* the aqueous cleavage of the Si-O bond of Si(OH)2F-OSiH3 (a cluster model of SiO2) by water (helped by H2SO4), 3 further explicit waters, etchant at 1 mol/L, its parts already together, associative path: ωB97M-V/SMD//B3LYP-D4 (remark: this method missed its lab check; in ωB97M-V/SMD it lies below a neighboring minimum, so is no barrier from that side) ΔG(TS3, H transfer) vs. separated reactants at 25 °C 58.0 kJ/mol
* amorphous phase of In-Ga-Zn-O with 4:1:1 cation stoichiometry, In atom (with a share of the trapped electrons; neighbours O at 2.07, 2.10, 2.30 and 2.43 Å; nearest metal Ga at 2.80 Å; 1.67 Å from the defect) at an O vacancy (charge 0; the missing O was bonded to 1 In, 1 Ga and 2 Zn; nearest metals Ga at 1.6 Å, In at 1.7 Å, Zn at 2.4 Å, Zn at 2.5 Å and Zn at 3.5 Å): LAK on r²SCAN geometries (remark: such values missed their lab check, which had only other elements; a learned potential made the glass) C_Q (e²qQ/h) of ¹¹⁵In 286 MHz, η (EFG) 0.29
* copper (Cu) (No. 225), suspended (111)-oriented film, 1.86 nm in thickness,, 9 atomic layers thick, top surface covered by an ordered hydrogen overlayer at 9 atoms nm⁻², T = 300 K, current ∥ [101̄], from atomic-sphere projections: DFT (r2SCAN) G_ads/G_total (ballistic, adsorbed H) 0.6 %, ballistic conductance projected onto layer 1 from the top, normalized to the total 10.2 %, ballistic conductance projected onto layer 2 from the top, normalized to the total 10.6 %, ballistic conductance projected onto layer 3 from the top, normalized to the total 11.1 %, ballistic conductance projected onto layer 4 from the top, normalized to the total 11.1 %, ballistic conductance projected onto layer 5 from the top, normalized to the total 11.2 %
* InGaZnO₄ quenched into the amorphous state at 3 K ps⁻¹, O atom (bonded to 1 In and 2 Ga; 2.70 Å from the defect) at interstitial H (charge -1; as a hydroxyl; nearest metals Ga at 2.3 Å, Zn at 2.5 Å, Zn at 2.6 Å, In at 3.0 Å and Zn at 3.1 Å): DFT (r2SCAN) (remark: not checked against measurements; a learned potential made the glass; it may ionize in a larger cell; metals trap two of the electrons, and in HSE06 such forms are almost never as stable as charge +1; without the cell's charged background, about 0.2 eV higher per unit of positive charge; with the core hole its sign may differ) initial-state contribution to the O 1s binding energy shift from the average over O atoms in the defect-free film 0.25 eV, O 1s binding energy shift in the initial-state approximation, relative to the same atom without the defect 0.58 eV
* amorphous Al2O3 with 7.2 F per nm², reaction HfCl4 → HfCl3* + Cl*, 1.11 nm² cell: ωB97M-V//r²SCAN+rVV10 (remark: not checked against measurements; one patch of a glass that a learned potential made; the slab has a lower form) adsorbed-product state energy with respect to the isolated reactants -1.96 eV
* monoclinic HfO2 (P21/c), interstitial Cu, charge +2, spin 1/2, about Ci symmetry, nucleus: Hf with 7 O at 2.03 to 2.25 Å, 3.78 Å from the atom with the most spin, mean of 2 alike: r²SCAN on HSE06 geometries (remark: hardly checked against measurements for such a metal; the isotropic part lacks core polarization) A_iso(¹⁷⁷Hf) 1.14 MHz, ¹⁷⁷Hf anisotropic hyperfine parameter b (A∥ = a + 2b) 0.66 MHz
* alpha-quartz silica (No. 154), vacant Si site (Va_Si), charge -3, spin 1/2, about C1 symmetry, nucleus: O with 2 Si at 1.58 to 1.82 Å, part of the defect, 2.97 Å from the atom with the most spin: hybrid DFT (HSE06) (remark: HSE06, which gave the structure, may spread the hole too far) oxygen-17 hyperfine interaction tensor eigenvalue closest to zero 0.18 MHz, ¹⁷O A-tensor eigenvalue of intermediate magnitude 0.86 MHz, ¹⁷O principal hyperfine coupling constant (largest in magnitude) 0.88 MHz, core-polarization contribution to the ¹⁷O isotropic hyperfine coupling constant -0.07 MHz
* Zr-substituted perovskite SrTiO₃ (1 Zr on Ti sites per 4 formula units), P1 film in (001) orientation, strained 0% along both in-plane directions, a ≤ b in the pseudocubic basis: DFT (PBEsol) (remark: the same calculation in r2SCAN+rVV10 missed its lab check; for one orientation of the dopants; the cell is polar, so this may be a frozen ferroelectric's response; r2SCAN+rVV10 missed a lab check of how strain shifts anatase's soft mode; omits the quantum motion that keeps real SrTiO3 non-polar) soft phonon frequency for polarization along a 90 cm⁻¹, wavenumber of the soft transverse optical phonon polarised along b 94 cm⁻¹, polar soft-mode frequency ω_SM along c 151 cm⁻¹, a-axis soft-mode contribution normalized to the a-axis ionic dielectric constant 0.12, soft-mode share of the b-axis lattice permittivity 0.13, soft-mode fraction of the ionic dielectric constant along c 0.12
* bcc W symmetric tilt Σ9 (114)/[11̄0] GB with Mo solute, one W atom replaced by solute per 0.85 nm² of GB, 1.3 Å from the boundary plane: DFT (r2SCAN) (remark: this method missed its lab check) E_seg relative to a substitutional site in bulk W (negative if bound) -0.11 eV
* bulk solid GaF₃ (R-3c), etch reaction GaF3(s) + 2 CH4(g) → GaF(CH3)2(g) + 2 HF(g): rev-vdW-DF2//r²SCAN+rVV10 (remark: only r2SCAN+rVV10 has a lab check's verdict) overall reaction energy, normalised to the number of atoms removed 3.69 eV
* O at an interstitial site in amorphous In-Ga-Zn oxide (In:Ga:Zn = 3:1:2 at. ratio), site hosting a peroxide (O₂²⁻) unit at defect charge 0, one O lying 2.15 and 2.17 Å from two In atoms, the other 2.00 Å from Zn and 2.26 Å from In: HSE06 (relaxed in HSE06) (remark: a learned potential made the glass; not checked against measurements, and a related check on crystals missed; one site in one model) charge-state transition level (1-/0) under the CBM 0.64 eV, charge-state transition level (2-/1-) under the CBM 1.18 eV, charge-state transition level (2-/0) referenced to the VBM 1.37 eV, charge-state transition level (1-/0) referenced to the VBM 1.64 eV, charge-state transition level (2-/1-) referenced to the VBM 1.10 eV
* gas-phase dissociative ionization e⁻ + GaMe2Et → GaMe2⁺ + C2H5 + 2 e⁻: CCSD(T)//ωB97X-D3(BJ) (remark: not checked against measurements) 0 K thermochemical limit for the reaction 9.03 eV
* non-crystalline WO₃ bearing 4.1 surface OH per nm² to mimic the native oxide of W metal in comparison with non-crystalline HfO₂ bearing 6.7 surface OH per nm², initial uptake of tetrakis(dimethylamido)hafnium after the inhibitor bis(dimethylamino)dimethylsilane (100 Pa; a layer with a one-molecule gap in each cell wherever it stays), P_prec = 10 Pa: transition-state theory on optB88-vdW//r²SCAN+rVV10 (no better than guessing on published processes) (remark: r2SCAN+rVV10 missed its lab check on sticking probabilities; first steps on ideal surfaces, not a film's selectivity; one patch of a glass that a learned potential made; this approach missed its lab check on selectivity; uptake on HfO2 may be too high; uptake on oxidised W may be too low) base-10 logarithm of the oxidized-W-to-HfO₂ uptake rate ratio at 150 °C -6.0, base-10 logarithm of the oxidized-W-to-HfO₂ uptake rate ratio at 250 °C -6.4, base-10 logarithm of the oxidized-W-to-HfO₂ uptake rate ratio at 350 °C -6.6
* interstitial molecular O₂ in amorphous In-Ga-Zn-O with In:Ga:Zn of 2:1:1, site adjoining a void, optimized at q = 0 to O₂ of spin multiplicity 3, one O with a 2.43 Å bond to In, the other with no M–O bond, ε_F at the CBM, chemical potential from O₂ gas: HSE06 (relaxed in HSE06) (remark: a learned potential made the glass; not checked against measurements, and a related check on crystals missed; without dispersion; one site in one model) E^f (q = 0) 1.17 eV, E^f (q = -1) 0.30 eV, E^f (q = -2) -0.02 eV
* the gas-phase ligand exchange CuCl + Al(C2H5)3 → Cu(C2H5) + Al(C2H5)2Cl: transition-state theory with Eckart tunneling on PBE0-D3(BJ)//ωB97X-D3(BJ) (remark: not checked against measurements; in ωB97M-V at 300 °C it's limited by collisions, so only an upper bound; overstated, as the saddle lies below the reactants; the pair may be trapped as a complex) decadic logarithm of the reaction rate constant in cm³ per molecule per second at 100 °C in the high-pressure limit -9.5, decadic logarithm of the reaction rate constant in cm³ per molecule per second at 200 °C in the high-pressure limit -9.5, decadic logarithm of the reaction rate constant in cm³ per molecule per second at 300 °C in the high-pressure limit -9.4, decadic logarithm of the reaction rate constant in cm³ per molecule per second at 400 °C in the high-pressure limit -9.4
* W_Si in PtSi(011) (Si termination, depth 3.1 Å), lattice constants ordered b < a < c, tungsten displaced from the site upon relaxation: rev-vdW-DF2 (remark: a host atom moved far off its site) W height above the topmost atoms of the clean surface -2.15 Å, distance of W from the ideal lattice position 1.14 Å, minimum W–Si interatomic distance 2.50 Å, minimum W–Pt interatomic distance 2.60 Å, Bader charge of the tungsten atom 0.73 e, largest atomic displacement in the host lattice 1.37 Å